First-principles data

Calculations on a C atom (bonded to 3 H and C; one of 4 alike) of intact adsorbed Zr(NEtMe)4 on bare (110)-oriented molybdenum surface (adsorbate coverage of 0.65 per nm²) with PBEsol ΔSCF on r²SCAN+rVV10 geometries (remark: its lab check passed, but had no case like this; a charge-transfer final state, so the main line may lie higher) yield a core-level C 1s binding energy (from the Fermi level, calibrated to one measured line) of 285.36 eV.

Calculations on a C atom (in C4H11O3Si; bonded to 3 H and C; one of 2 alike) of the adsorbed product of the step O-Si(OEt)3* + H2O → O-Si(OH)(OEt)2* + EtOH (earlier: Si(OEt)4 binds at O-H and loses OEt as EtOH) on hydroxylated monoclinic HfO2(-111), with 2.3 terminal OH and 2.3 bridging OH per nm² (coverage 0.76 per nm²) with PBEsol ΔSCF on r²SCAN+rVV10 geometries (remark: its lab check passed, but had no case like this; the product may have lower forms) yield a core-level C 1s binding energy (from the vacuum level of the adsorbate-free surface, calibrated to one measured line) of 289.68 eV.

With r²SCAN ΔSCF on r²SCAN+rVV10 geometries, we obtain for a C atom (in CH3AlClO3; bonded to 2 H, O and Al) of the adsorbed product of the step O-AlMeCl* + O3 → O-AlCl(CH2-OOOH)* (earlier: AlMe2Cl monomer binds at O-H and loses Me as CH4) on hydroxylated (0001) surface of α-Al2O3 with a bridging OH density of 15.3 nm⁻² (adsorbate coverage of 0.73 per nm²) (remark: its lab check passed, but had no case like this; the product may have lower forms) a core-level C 1s binding energy (from the vacuum level of the adsorbate-free surface, calibrated to one measured line) of 288.89 eV.

Calculations on a C atom (in CH3Al; bonded to 3 H and Al) of the adsorbed product of the step AlMe2* → AlMe* + Me* (earlier: AlMe3 monomer dissociates at its bond to Me) on bare (110)-oriented tungsten surface (adsorbate coverage of 0.88 per nm²) with r²SCAN ΔSCF on r²SCAN+rVV10 geometries (remark: its lab check passed, but had no case like this; the product may have lower forms; a charge-transfer final state, so the main line may lie higher) yield a core-level C 1s binding energy (from the Fermi level, calibrated to one measured line) of 283.35 eV.